First-principles data

Crystal & Symmetry & Method & θ$_D$ from elastic constants [K] \\
\hline
La$_2$ZrScBiSb & Imm2 & PET-OMat-S (machine-learned potential) & 209.7 \\
Mn$_8$CoNi$_3$Al$_4$ & P$\bar{4}$3m & PET-OMat-S (machine-learned potential) & 487.0 \\
Sr$_3$Pd$_2$As$_3$ & Cmcm & PBEsol & 264.5 \\
Sr$_5$CaHfO$_8$ & Immm & r2SCAN & 444.0 \\
BaSr$_2$V$_2$O$_8$ & R3m & PET-OMAD-S+D3(BJ) (machine-learned potential) & 346.0 \\
Y$_6$CoCu$_5$ & Immm & PBEsol & 297.2 \\
Au4Ag3Cd2 & C2/m & SevenNet-l3i5 (machine-learned potential) & 118.0 \\
BaLa$_5$Sb$_6$ & C2/m & PBEsol & 193.8 \\